## monoclinic hafnia (#14), S–Ti defect pair (S_{O}–Ti_{Hf}), lowest formation energy configuration for each q
DFT-r2SCAN results
remark: the supercell may bias an open shell's anisotropy; not checked against measurements
slope of the formation energy with tensile biaxial strain in the (001) plane (charge -1, Fermi level at the valence band top): -200 meV/%
slope of the formation energy with tensile strain under uniaxial stress along [100] (charge -1, Fermi level at the valence band top): -62 meV/%